PBEsol on r2SCAN+rVV10 geometries gives an unsupported 6-cation-layer (001) slab cleaved from ferroelectric o-HfO2 (Pca21) (P ∥ c, 1×2 supercell of area 52 Å², 2 OH⁻/H⁺ adsorbate pairs on the +/− polar faces, 1 Mg on Hf sites plus 1 V_O, dopants in the first cation layer at the − face) (remark: not checked against measurements) a solution energy (taking up rock-salt MgO and giving off monoclinic HfO2) of -0.230 eV per Mg.